First-principles data

rev-vdW-DF2 gives orthorhombic Ba1 Cu2 Ge1 Se4 [I222] (+1.5% biaxial strain in the (001) plane, other dimensions held) a strain-induced change in total energy of 3.000 meV per atom and an average of the two in-plane principal stresses (tension taken as positive) of 1.172 GPa.
vdW-DF-cx gives MgHgSn2P4 [I-4] a CBM effective mass of 0.05 m_0.
HSE03 predicts that LaZnGa2 [R-3m] has a volume of 22.0 Å^3/atom.
LDA (VWN) gives hexagonal Ag1 Al2 Ti1 [P-6m2] a near-Fermi-level density of states (DOS, window half-width ≈ 0.2 eV) of 0.469 states/eV per atom and a Fermi velocity averaged over the Fermi surface of 3.891 10⁵ m/s.
r2SCAN gives monoclinic Cd4 S3 Se1 Te2 Zn2 [C2] (-4.5% biaxial strain in the (001) plane) a lowest Γ-point phonon frequency excluding acoustic modes (imaginary reported as negative) of 30.51 cm-1.
PBEsol predicts that Mg2Ge4S3Se3 [Cm] has an E_form of -0.59 eV atom⁻¹.
rMS-RPBEl gives tetragonal As2 Mg1 [I4122] a volume of 24.8 Å^3/atom.
r2SCAN predicts that cubic Mn1 O6 Pb2 Te1 [Fm-3m] (on the lattice of Ba2MnTeO6) has a magnetic moment of 0.50 μB/atom.
mBEEF gives rhombohedral B1 Br2 Cs1 Mg1 O3 Zn1 [R3] a volume of 25.6 Å^3/atom.
HSE06 gives trigonal Cd2 S2 Te1 Zn1 [P3m1] a calculated bandgap energy of 0.54 eV.
PBEsol gives tetragonal K1 Li1 Se2 Zn1 [I-4m2] an E_form of -1.06 eV atom⁻¹.
HSE06 predicts that orthorhombic Cd1 Pb3 S2 Se2 [Pmm2] has a CBM effective mass of 0.26 m_0.